Q: What does PBEsol ΔSCF on r2SCAN+rVV10 geometries give for a C atom (in C4H10Al; bonded to 2 H, C and Al) of reacted AlEt3 (split into C4H10Al (on Al and N) and C2H5 (on Al)) on AlN(10$\bar{1}$0) (clean surface) (adsorbed at an areal density of 1.08/nm²) (remark: not checked against measurements; other products may be lower)?
A: The ΔE$_B$(C 1s) with C bonded to 2 H, C and Al in gas-phase AlEt3 as zero is -0.34 eV.

Task: estimate the GGA-PBEsol result for the band of the Mo-O stretch of O bonded to Al and Mo (one mode per cell) at the reacting site after the step O-MoF5* + H2O → O-MoF4(OH)* + HF (earlier: MoF6 binds at O-H and loses F as HF) on hydroxylated α-Al$_2$O$_3$(0001) slab bearing 15.3 bridging OH per square nanometer of surface (A$_{cell}$ = 1.4 nm²) (remark: not checked against measurements; the product may have lower forms; rough, from few k-points).
Answer: per-cell infrared absorption intensity summed over x and y in the surface plane 39 km/mol

Task: estimate the harmonic transition-state theory on RPBE//rev-vdW-DF2 result for the surface reaction CH$_2$CHN(CH$_2$)CH$_2$_ads → CH$_2$CHNCH$_2$_ads + CH$_2$_ads on Ni$_2$Al$_3$(10$\bar{1}$1), Al termination.
Answer: log10 of the forward rate constant in s⁻¹ at 200 °C -1.5, log10 of the forward rate constant in s⁻¹ at 300 °C 1.2, log10 of the forward rate constant in s⁻¹ at 400 °C 3.1 and log10 of the reverse rate constant in s⁻¹ at 300 °C, per site at unit coverages -9.5

Q: What does r²SCAN give for an O vacancy holding one H (charge +1) in amorphous InGaZnO$_4$ cooled from the melt at 270 K/ps (remark: not checked against measurements; a learned potential made the glass; with the core hole its sign may differ; some sites include a lasting rearrangement of the glass)?
A: The 1σ spread of the initial-state O 1s core-level shift over 24 defect sites, each averaged over all O within 4 Å of the defect, referenced to the same atoms without the defect is 0.13 eV.